First-principles data

isolated slab with 8 metal-atom layers built from bulk ferroelectric Pca21 HfO2 in the (111) orientation, c as polar axis, positive polar surface functionalized with OH⁻ and negative one with H⁺, areal density 1 per 45 Å² each by one-shot HSE06 on r2SCAN+rVV10 orbitals and geometries (remark: not checked against measurements; sensitive to the arrangement of H) -> IE shift vs. bare film (from bulk E_v, avg. of both faces) -0.63 eV
isolated slab with 8 metal-atom layers built from bulk ferroelectric Pca21 ZrO2 in the (110) orientation, polar axis [001], HF-covered surfaces (3 HF/37 Å² each) by one-shot HSE06 on r2SCAN+rVV10 orbitals and geometries (remark: not checked against measurements; sensitive to the arrangement of H) -> IE shift vs. bare film (from bulk E_v, avg. of both faces) 1.76 eV
freestanding (001)-oriented monoclinic Hf0.5Zr0.5O2 (P21/c) thin film with a thickness of 6 cation layers, 2 HCl adsorbed on each side of the slab per 27 Å² cell, alternating Hf and Zr cation planes by one-shot HSE06 on r2SCAN+rVV10 orbitals and geometries (remark: not checked against measurements; sensitive to the arrangement of H) -> IE shift vs. bare film (from bulk E_v, avg. of both faces) 1.29 eV